DFT results

Formula & Case & Functional & Remark & VBM depth below vacuum [eV] \\
\hline
Al2BN3 & 2D slab, biaxial strain ε_∥ = +1% & PBE+D3 & - & 5.36 \\
GeSb2Se2Te2 & sheet, +0.75% uniaxial strain along a shortest lattice vector & WC & doubtful & 5.82 \\
SnO & sheet, -1.6% biaxial strain in its plane & HSE06@PBE & - & 5.98 \\
GaTe & 2D slab, biaxial strain ε_∥ = -1% & r2SCAN+rVV10 & - & 5.56 \\
SnGeS2Se2 & sheet, -1% uniaxial strain along a shortest lattice vector & r2SCAN & - & 6.05 \\
CuTe2Br & 2D slab, in the unit cell of CuTe2Cl & LAK & - & 5.08 \\
SrBi2Te4 & 2D slab & r2SCAN & - & 5.81 \\
CoCl2 & sheet, +2% uniaxial strain in its plane, at right angles to a shortest lattice vector & HSEsol & - & 8.16 \\
WSSe & 2D slab & PBEsol & doubtful & 5.82 \\
SnSb2Te4 & 2D slab, biaxial strain ε_∥ = +0.75% & r2SCAN & - & 5.09 \\
MoO3 & 2D slab & HSE06 & - & 9.58 \\
WS2 & 2D slab & MS2 & - & 5.86 \\
ZrSSe & 2D slab & PBE & - & 5.88 \\
ZnGeBr6 & 2D slab & PBEsol & - & 6.88 \\
Zn3GeSSe2Te & 2D slab & PBE & - & 4.99 \\
ordered W0.5Mo0.5S2 & 2D slab & r2SCAN & - & 6.05 \\
Pb2SSe & sheet, -2% uniaxial strain in its plane, at right angles to a shortest lattice vector & PBE & doubtful & 4.32 \\
HfS2 & 2D slab, uniaxial strain of -2% parallel to the shortest primitive vector & HSEsol & - & 6.89 \\
NbReS3Se & 2D slab & PBEsol & doubtful & 5.78 \\
GaSe & 2D slab, uniaxial strain of +0.5% parallel to the shortest primitive vector & LDA & - & 5.88 \\
ordered In0.5Ga0.5Se & 2D slab & PBEsol & doubtful & 5.85 \\
ordered Hf0.5Zr0.5NBr & 2D slab, +6% in-plane uniaxial strain perpendicular to the shortest lattice vector, other dimensions fixed & PBEsol & - & 6.35 \\
Sn3V2O8 & 2D slab, biaxial strain ε_∥ = +1.2% & revPBE & - & 5.49 \\
VReS4 & 2D slab, biaxial strain ε_∥ = -2% & BLYP & - & 5.43 \\
HfSnS4 & 2D slab & optB88-vdW & - & 6.86 \\
BiSbTe3 & 2D slab, biaxial strain ε_∥ = +1.5% & WC & - & 5.11 \\
ordered W0.5Mo0.5S1.5Se0.5 & 2D slab & PBEsol & doubtful & 5.86 \\
ZrCl2 & 2D slab & LDA & - & 4.67 \\
PbO & 2D slab & PBEsol & - & 4.57 \\
Mg2SnBr6 & 2D slab & HSE03 & - & 6.67 \\
Sb2Te3 & sheet, +2% uniaxial strain in its plane, at right angles to a shortest lattice vector & PBE & - & 4.71 \\
SnO2 & 2D slab & PBE & - & 8.33 \\